Computed values

formula, symmetry, functional, Pb-site bond length averaged over the 3 nearest neighbours [Å]
ZnPb2O2Cl2, "C2/m, No. 12", r²SCAN+rVV10, 2.352